formula, space group, theory, cell volume per atom [Å³ per atom]
Cd2SiGePAs3, No. 1, HSE, 23.9
Be3HgTe2S2, Cmm2, WC, 20.7
TiWCr2N2, P4mm, r²SCAN, 10.4
L10 NiPt, No. 123, PET-OMat-S (machine-learned potential), 13.3